DFT results

| compound | functional | remark | result |
|---|---|---|---|
| appearance of Cd⁺ from gas-phase CdO under electron impact (co-products: O + 2 e⁻) | B2GP-PLYP-D3(BJ)//ωB97X-D3(BJ) | not checked against measurements; the neutral has a lower form | thermodynamic energy threshold E$_{thr}$ at 0 K 9.47 eV |
| formation of surface-bound ethylcyclopentadienyl and SiCl$_3$ from adsorbed cyclo[C(CH$_2$CH$_3$)(SiCl$_3$)CHCHCHCH] on the mixed Ni–Si termination of NiSi(111) | rev-vdW-DF2 | not checked against measurements | reaction energy at infinite separation of the adsorbed species -1.23 eV |